Calculated properties

Task: estimate the ωB97M-V/SMD//B3LYP-D4 result for the aqueous cleavage of the Si-Si bond of Si(OH)3-SiH2CH3 (a cluster model of carbon-doped silicon) by OH⁻ (explicit solvation by 3 further H2O, 1 mol dm⁻³ etchant, by an associative mechanism) (remark: this method missed its lab check; the change with temperature is unreliable; B3LYP-D4 and ωB97M-V disagree, so the saddle may be misplaced).
Answer: Gibbs energy of activation at 80 °C taken as the largest increase from the reactants or any preceding minimum 49.7 kJ mol⁻¹ and log10 k (Eyring, per bond, k in s⁻¹, 80 °C, 1 M etchant) 5.5

Q: What does ωB97M-V/SMD//B3LYP-D4 give for the aqueous oxidation of the Si-Si bond of Si(BH3⁻)(SiH3)(OH)-SiH3 (a cluster model of silicon with boron) by HO2⁻ (explicit solvation by 3 extra waters, 1 molar etchant, oxidation in more than one elementary step) (remark: this method missed its lab check; the change with temperature is unreliable; continuum solvation is poor at so high a charge)?
A: The Gibbs energy of activation at 80 °C taken as the largest increase from the reactants or any preceding minimum is 70.2 kJ mol⁻¹ and the log10 k (Eyring, per bond, k in s⁻¹, 80 °C, 1 M etchant) is 2.5.

Q: What does ωB97M-V/SMD//B3LYP-D4 give for Ge–O bond cleavage in Ge(OH)2F-OGe(OH)3 (a cluster model of GeO2) by HF in aqueous solution (explicit solvation by 3 further H2O, 1 mol dm⁻³ etchant, by an associative mechanism) (remark: this method missed its lab check; the change with temperature is unreliable)?
A: The Gibbs energy of activation at 80 °C taken as the largest increase from the reactants or any preceding minimum is 30.0 kJ mol⁻¹ and the log10 k (Eyring, per bond, k in s⁻¹, 80 °C, 1 M etchant) is 8.4.

Task: estimate the ωB97M-V/SMD//B3LYP-D4 result for the aqueous cleavage of the Ge-O bond of GeH2(SiH3)-OH (a cluster model of SiGe) by HF2⁻ (3 further explicit waters, etchant at 1 mol/L, associative path) (remark: this method missed its lab check; the change with temperature is unreliable).
Answer: Gibbs energy of activation at 80 °C taken as the largest increase from the reactants or any preceding minimum 60.4 kJ mol⁻¹ and log10 k (Eyring, per bond, k in s⁻¹, 80 °C, 1 M etchant) 3.9

Task: estimate the ωB97M-V/SMD//B3LYP-D4 result for the wet-etch step in which F⁻(aq) cleaves the Ge-Ge bond of Ge(GeH3)(SiH3)(OH)-GeH3 (cluster model of SiGe) (with 3 extra water molecules treated explicitly, 1 mol L⁻¹ etchant, direct pathway involving no adduct) (remark: this method missed its lab check; the change with temperature is unreliable; ωB97M-V's barriers for Ge and SiGe are far above those from measured etch rates).
Answer: Gibbs energy of activation at 80 °C taken as the largest increase from the reactants or any preceding minimum 142.6 kJ mol⁻¹ and log10 k (Eyring, per bond, k in s⁻¹, 80 °C, 1 M etchant) -8.2

Task: estimate the ωB97M-V/SMD//B3LYP-D4 result for the cleavage of the Si–Br bond in SiH2(SiH3)–Br (a cluster model of halogen-etched silicon) by HF in aqueous solution (explicit solvation by 3 further H2O, 1 mol dm⁻³ etchant, by an associative mechanism) (remark: this method missed its lab check; the change with temperature is unreliable; rough, as its top isn't a saddle).
Answer: Gibbs energy of activation at 80 °C taken as the largest increase from the reactants or any preceding minimum 37.5 kJ mol⁻¹ and log10 k (Eyring, per bond, k in s⁻¹, 80 °C, 1 M etchant) 7.3

Q: What does ωB97M-V/SMD//B3LYP-D4 give for the aqueous cleavage of the Si-As bond of SiH2(OH)-AsH2 (a cluster model of arsenic-doped silicon) by F⁻ (3 further explicit waters, etchant at 1 mol/L, associative path) (remark: this method missed its lab check; the change with temperature is unreliable)?
A: The Gibbs energy of activation at 80 °C taken as the largest increase from the reactants or any preceding minimum is 54.3 kJ mol⁻¹ and the log10 k (Eyring, per bond, k in s⁻¹, 80 °C, 1 M etchant) is 4.8.

Task: estimate the ωB97M-V/SMD//B3LYP-D4 result for the aqueous oxidation of the Si-C bond of Si(OSiH3)3-CH3 (a cluster model of a low-k organosilicate) by peracetic acid (3 further explicit waters, etchant at 1 mol/L, multistep oxidation) (remark: this method missed its lab check; the change with temperature is unreliable; probably too high, as this functional overestimates saddles with a long O-O bond).
Answer: Gibbs energy of activation at 80 °C taken as the largest increase from the reactants or any preceding minimum 182.1 kJ mol⁻¹ and log10 k (Eyring, per bond, k in s⁻¹, 80 °C, 1 M etchant) -14.1